Simulation summary

compound; functional; result
substitutional Ni at a site 4.4 Å below the Ru(10-11) surface; rev-vdW-DF2; "height of Ni above the clean surface's top atoms -4.38 Å; displacement of Ni from the lattice site 0.01 Å; distance from Ni to the nearest Ru 2.63 Å; Bader charge of Ni 0.01 e; largest displacement of a host atom 0.04 Å"
substitutional Ni at a site 3.0 Å below the Mo(100) surface; rev-vdW-DF2; "height of Ni above the clean surface's top atoms -3.08 Å; displacement of Ni from the lattice site 0.07 Å; distance from Ni to the nearest Mo 2.67 Å; Bader charge of Ni -0.38 e; largest displacement of a host atom 0.22 Å"